Simulation summary

Compound & Space group & Case & Functional & E$_{m}$ (Na vacancy, 3D) [eV] \\
\hline
VNa$_{2}$PN$_{4}$ & #82 & ion: Na, by: vacancy, directions: 3 & r²SCAN (on a learned potential's structures, which DFT didn't relax again where its forces were small, with any size correction from that potential's own relaxations) & 0.20 \\
antifluorite Na$_{2}$O & - & ion: Na, by: vacancy, directions: 3 & r²SCAN (on a learned potential's structures, which DFT didn't relax again where its forces were small, with any size correction from that potential's own relaxations) & 0.24 \\